Simulation summary

r2SCAN+rVV10 run on I-4 Ni3P(110) on I41/amd Sn(110) finished: ideal work of separation (W_sep) = 1.96 J m⁻², minimum distance across the interface d_min = 2.43 Å, contact potential = 0.32 eV
r2SCAN+rVV10 run on tetragonal MoSi2 (110) on a cubic LaB6 (111) substrate finished: ideal work of separation (W_sep) = 2.17 J m⁻², minimum distance across the interface d_min = 2.08 Å, contact potential = 0.28 eV
r2SCAN+rVV10 run on Pm-3m NiAl(110) on Pm-3m LaZn(100) finished: ideal work of separation (W_sep) = 2.56 J m⁻², minimum distance across the interface d_min = 2.36 Å, contact potential = 0.76 eV
r2SCAN+rVV10 run on Pm-3m SrTiO3(100) on P63/mmc MoSe2(0001) finished: ideal work of separation (W_sep) = 0.52 J m⁻², minimum distance across the interface d_min = 2.92 Å, dipole-induced potential shift at the interface = 0.29 eV
r2SCAN+rVV10 run on orthorhombic NbB (010) on a trigonal ZrTe2 (0001) substrate finished: ideal work of separation (W_sep) = 2.01 J m⁻², minimum distance across the interface d_min = 2.82 Å, contact potential = -1.22 eV
r2SCAN+rVV10 run on cubic ErSb (100) on a hexagonal MoS2 (0001) substrate (remark: this method failed a lab check: work of separation) finished: ideal work of separation (W_sep) = 0.40 J m⁻²
r2SCAN+rVV10 run on cubic LaSe (100) on a cubic GaSb (100) substrate (remark: this method failed a lab check: work of separation) finished: ideal work of separation (W_sep) = 1.47 J m⁻²
r2SCAN+rVV10 run on orthorhombic Cu2MgSiS4 (110) on a rhombohedral KBiS2 (10-11) substrate finished: ideal work of separation (W_sep) = 0.39 J m⁻², minimum distance across the interface d_min = 2.23 Å, dipole-induced potential shift at the interface = 0.47 eV
r2SCAN+rVV10 run on In(101) on Al2O3(100) (β-gallia structure) (remark: this method failed a lab check: a work of adhesion's change between two substrates) finished: separation work = 0.38 J m⁻², min(W_sep, 2γ_metal) = 0.38 J m⁻², contact angle (CA) = 106 deg; vs experiment: In on Al2O3: work of adhesion = 0.245 J/m² (liquid metal, at metal's melting point)
r2SCAN+rVV10 run on Cmcm V2B3(010) on Cmce Ta3I7(001) (remark: this method failed a lab check: work of separation) finished: ideal work of separation (W_sep) = 0.78 J m⁻²
r2SCAN+rVV10 run on Bi (0001)/Al-terminated Ti2AlC (0001) interface finished: separation work = 0.78 J m⁻², min(W_sep, 2γ_metal) = 0.62 J m⁻², contact angle (CA) = 0 deg, metal–substrate distance = 2.58 Å
r2SCAN+rVV10 run on Ag (111)/Ta-terminated ε-TaN-type TaN (0001) interface finished: separation work = 3.57 J m⁻², min(W_sep, 2γ_metal) = 2.48 J m⁻², contact angle (CA) = 0 deg, metal–substrate distance = 2.24 Å